| compound | functional | remark | result |
|---|---|---|---|
| substrate-free 1L 2H-WSe2 with one Bi adatom | rev-vdW-DF2 | - | most stable charge with Fermi level in mid gap 0.00 e |
| Y on S's site in free-standing monolayer 2H-WS2 | r2SCAN+rVV10 | - | most stable charge with Fermi level in mid gap 0.00 e |
| Ni_Te point defect in suspended monolayer 2H-MoTe2 | rev-vdW-DF2 | - | most stable charge with Fermi level in mid gap 0.00 e |
| Re-for-S substitution in a freestanding 2H-phase MoS₂ monolayer | r2SCAN+rVV10 | - | most stable charge with Fermi level in mid gap 0.00 e |
| an adatom of Se on free-standing monolayer 2H-MoSe2 | dielectric-dependent range-separated hybrid r2SCAN | a charge is only barely stable | most stable charge with Fermi level in mid gap 0.00 e; highest stable charge 0.00 e; lowest stable charge -1 e |
| Bi adsorbed on free-standing single-layer h-BN | r2SCAN+rVV10 | - | most stable charge with Fermi level in mid gap 0.00 e |